DFT results

r²SCAN+rVV10 with independent particles and HSE06's gap gives CsK2Cu3As2 (space group #166) an ε∞ (IPA) of 6.93, a spread in the absorption edge across light polarizations of 0.28 eV, a theoretical maximum solar cell efficiency for a film 500 nm thick of 21.9 % and an α at λ = 589 nm of 2.95 per μm. r²SCAN gives Th2SbO3 (space group I4/mmm) a density of 9.18 g/cc, an energy above the lowest-energy combination of other phases of 73 meV/atom, an energy of cohesion of 7.13 eV/atom and a DOS at the Fermi level of 0.09 per eV per atom. r²SCAN predicts that PbLaO2Cl (space group I4mm) has an energy above the lowest-energy combination of other phases of 29 meV/atom. r²SCAN, of the electrons alone, at long wavelengths predicts that Na3AsS3 (space group #161) has a n of 2.054 and an optical birefringence of 0.130. r²SCAN+rVV10 predicts that Bi2Te3 (space group C2/m) has an E_form of -0.24 eV/atom. Experimentally, Bi2Te3 (R-3m) has a formation enthalpy of -77.4 kJ/mol, or -0.1604 eV/atom (298 K). HSE predicts that Ba2MgF6 (space group P-3m1) has a calculated energy gap of 9.57 eV. PET-OMAD, quasi-harmonic to first order, on a structure that the potential relaxed and DFT didn't gives YAl (space group Pm-3m) a MLIP-predicted CLTE at T = 300 K, averaged over the three axes of 13.3 10⁻⁶/K, a mean linear thermal expansion coefficient from 300 to 1000 K predicted by a machine-learning potential of 14.0 10⁻⁶/K, a Grüneisen γ (300 K, ML potential) of 1.40, an αV KT (300 K, ML potential) of 2.38 MPa/K, a MLIP-predicted coefficient of thermal expansion αa at 300 K of 13.3 10⁻⁶/K and a linear thermal expansion coefficient along the b axis at 300 K from a machine-learned potential of 13.3 10⁻⁶/K. HSE gives PbTiO3 (space group #63) a calculated energy gap of 2.93 eV.